optB88-vdW run on rhombohedral ordered In₀.₅Ga₀.₅P (R3m), S substitutional on P (S_P) (site 6 of 8), x_S = 4.17% finished: calculated largest spacing between adjacent energy levels near the Fermi level = 0.463 eV, calculated electronic gap between occupied and empty levels = 0.000 eV; vs experimental value: undoped In0.5Ga0.5P (alloy, F-43m): band gap 1.9 eV (298 K, direct, random alloy (disordered Ga/In))